First-principles data

Crystal  Space group  Case  Method  Remark  Result
monoclinic HfO$_{2}$($\bar{1}$11) after chlorination, with terminal and bridging Cl densities of 2.3 and 6.9 per nm²  -  recoil ejection of HfCl from the surface, kick along the outward surface normal applied to HfCl as a unit, bridging ligands included, 4 Hf-O, 2 Hf-Cl and 2 Cl-Hf surface bonds, Hf 2.16 Å beneath the topmost atom, 1.31 nm² supercell, T = 0 K  r2SCAN+rVV10 on r2SCAN geometries  not checked against measurements  rigid separation energy of neutral HfCl from the surface (no atoms relaxed) 19.51 eV
reaction Al(Me-amd)(CH3)2* → Al(Me-amd)(CH3)* + CH3* on Al-terminated Ni2Al3(10-11)  -  Me-amd: N,N'-dimethylacetamidinate  rev-vdW-DF2  -  breaking Al-C bond distance at the TS 3.08 Å; magnitude of the TS imaginary frequency with the slab atoms held fixed 72 1/cm; net charge on the adsorbate at the saddle point (Bader partitioning) -2.52 e; zero-point energy correction to the forward activation energy -0.03 eV
bare Si0.5Ge0.5(100), with buckled dimers (p(2×2))  -  C atom (bonded to H, 2 C and Ru; one of 8 alike) of intact adsorbed RuCp2, coverage 0.82 per nm²  HSE06 ΔSCF on r2SCAN+rVV10 geometries  its lab check passed, but had no case like this; one random arrangement of the alloy; partly dissociated, with a bond stretched by over 18%; less sure, as electrons probably drifted into a level that the hole pulls down  binding energy E$_{b}$ of the carbon 1s level with respect to the vacuum level of the surface without adsorbates (calibrated to one measured line) 290.14 eV
Pt(111)/wz-AlN(0001)/Pt(111) heterostructure under short-circuit conditions  -  8 cation planes thick, fcc Pt strained to fit the film, abrupt single-domain model, with 1 N removed and 1 O added for each outermost cation at its top interface, polarized toward the top interface  r2SCAN+rVV10  not checked against measurements; an electrode reconstructed  zero-field P$_{z}$ of the mid-film structure (layered hexagonal reference) 127.2 μC/cm2; electric displacement field at the center of the film 120.9 μC/cm2; ε$_{zz}$ at the film center (relative to bulk at the same in-plane lattice) -0.6 %
amorphous In-Ga-Zn-O (In:Ga:Zn = 4:1:1)  -  O atom (neighbours In at 2.09 Å (which has 4 O), In at 2.14 Å (5 O), In at 2.19 Å (5 O), In at 2.29 Å (6 O); 2.28 Å from the defect) at an O vacancy (charge +2; the missing O was bonded to 4 In; nearest metals In at 2.2 Å, In at 2.4 Å, In at 2.5 Å, In at 2.7 Å and In at 3.6 Å)  r2SCAN ΔSCF  not checked against measurements; a learned potential made the glass; without the cell's charged background, about 0.2 eV higher per unit of positive charge  O 1s binding energy relative to the average for oxygen in the defect-free film 0.99 eV
4H-SiC  P6$_{3}$mc  As–Si defect pair (AsSi–SiC), 4H polytype, charge 0, spin 1/2, on the hexagonal site of C and the quasi-cubic site of Si, about Cs symmetry, nucleus: As with 3 C at 1.97 to 1.98 Å and 1 Si at 2.21 Å, part of the defect and with the most spin  hybrid DFT (HSE06)  this charge is never the stable one; the isotropic part lacks core polarization; in a test radical the isotropic part was over 25% off the all-electron value  ⁷⁵As isotropic hyperfine coupling constant a$_{iso}$ 1404 MHz; ⁷⁵As anisotropic HFCC (A∥ − A$_{iso}$)/2 43.2 MHz
hydroxylated α-Al2O3(0001), with 15.3 bridging OH per nm²  -  N atom (in a molecule with no bond to the surface; bonded to H, C and Si; donating an H bond to O) of intact adsorbed SiH2(NHtBu)2, coverage 0.73 per nm²  r2SCAN ΔSCF on r2SCAN+rVV10 geometries  not checked against measurements  core-level N 1s binding-energy shift (relative to N bonded to H, C and Si in gaseous SiH2(NHtBu)2) -1.10 eV; initial-state part of the N 1s shift (relative to N bonded to H, C and Si in gaseous SiH2(NHtBu)2) -0.21 eV; final-state (screening) part of the N 1s shift (relative to N bonded to H, C and Si in gaseous SiH2(NHtBu)2) -0.89 eV
interstitial O in amorphous In-Ga-Zn-O with an In:Ga:Zn atomic ratio of 2:1:3  -  charge -2, as an oxide ion, with O bonded to Ga at 1.94 Å, Zn at 2.02 Å, Ga at 2.13 Å, In at 2.13 Å  DFT (r2SCAN)  a learned potential made the glass  harmonic wavenumber of the highest localised defect vibration (host immobilised) 560 1/cm; Bader charge q$_{Bader}$ of that O -1.33 e
near-interface dangling-bond defect on a C atom bonded to three Si atoms, in SiO$_{2}$ on the polar (0001)/(000-1) surfaces of 4H-SiC  -  0.8 Å into the 4H-SiC from interface 2, the C face, (000-1), of 4H-SiC against SiO2, total charge 0, reaction: C-H + HCl → C-Cl + H2  hybrid DFT (HSE06)  one path at one site in one model; the reactants have a lower arrangement; not checked against measurements  forward reaction barrier 6.02 eV
the gas-phase ion-pair formation e⁻ + MgCp(vinyl) → MgCp⁺ + C2H3⁻ + e⁻  -  -  B2GP-PLYP-D3(BJ)//ωB97X-D3(BJ)  not checked against measurements  E$_{th}$ (thermochemical, 0 K) 9.05 eV
surface reaction AlH$_{2}$(CH$_{3}$)* → AlH$_{2}$* + CH$_{3}$* on θ-phase CuAl$_{2}$(101) (Al/Cu termination)  -  -  optB88-vdW//rev-vdW-DF2  the same calculation in rev-vdW-DF2 missed its lab check  forward activation barrier from the adsorbed reactant 0.57 eV; apparent activation barrier, referenced to the gas-phase reactant -1.02 eV
hexagonal palladium silicide (Pd$_{2}$Si)  P$\bar{6}$2m  vacancy-mediated migration of Ag, occupying the Pd lattice site, associated with a missing Pd atom  optB86b-vdW on r2SCAN geometries  not checked against measurements; activation energies built on it missed their lab check  E$_{m}$ (3D) 1.38 eV; maximum saddle-point energy of the dopant-moving jumps, with the lowest dopant–vacancy pair as zero 0.57 eV
bixbyite In2O3  Ia-3  Mg on In's site next to Zn on In's site, charge -1, spin 1/2, on the In site with 6 O at a mean 2.18 Å and the In site with 6 O at a mean 2.19 Å, about C1 symmetry, nucleus: Zn with 5 O at 2.01 to 2.24 Å, part of the defect, 2.67 Å from the atom with the most spin  hybrid DFT (HSE06)  this charge is never the stable one; the isotropic part lacks core polarization  principal component of A(⁶⁷Zn) with the smallest absolute value -14.7 MHz; zinc-67 hyperfine interaction along the principal axis of intermediate coupling strength -17.6 MHz; ⁶⁷Zn HFC tensor eigenvalue of greatest magnitude -18.3 MHz
Co solute at the fcc Rh Σ3 (111)[1$\bar{1}$0] STGB (coherent twin)  -  solute in place of Rh, solute density per area 1.33 nm⁻²  r2SCAN + Landauer transport  this method missed its lab check on pure metals' clean boundaries; what a magnetic solute adds depends strongly on the functional; may not be converged  additional specific resistance due to the solute 0.0534 fΩ m²; specific resistance (resistance × area) 0.127 fΩ m²; average probability of electron reflection 21.9 %; Landauer G/A 1.726 ×10¹⁵ S/m²
second intermediate in the aqueous cleavage of the Si-N bond of Si(OSiH3)2(NH2)-NHSiH3 (a cluster model of silicon oxynitride) by HO2⁻ (keeping its O-O bond)  -  3 further explicit waters, etchant at 1 mol/L, associative path; at this point: adduct  ωB97M-V/SMD//B3LYP-D4  -  Wiberg bond index of the Si–N bond to the leaving group 0.41; intrinsic atomic orbital (IAO) charge on the Si center 1.77 e; IAO atomic charge on the departing N atom -0.97 e
0.25 ML O(hcp)/Ru(0001)-(2×2)  -  F atom (bonded to C) of intact adsorbed CF2, adsorbed at an areal density of 0.99/nm²  r2SCAN on r2SCAN+rVV10 geometries  at best metastable, as a reacted form is lower  F Bader charge (ground state) -0.66 e; final-state partial charge on F from Bader analysis, including the charge of the core hole 0.02 e; adsorbate's uptake of Bader electrons in response to core ionisation (overstates the charge transfer) 0.67